Calculations on a substitutional As impurity at the O site (AsO) in monoclinic HfO2 (threefold-coordinated O site, charge state +1, As relaxed off-site into an interstitial–vacancy-like configuration) with r2SCAN meta-GGA yield an As displacement from the ideal lattice site of 1.30 Å.